DFT results

compound; space group; system; functional; calculated widest gap near the Fermi level [eV]; calculated gap between filled and empty levels [eV]
MgCdS2; P3m1; neutral Cd-on-Mg antisite, 36-atom cell; HSEsol; 2.910; 2.910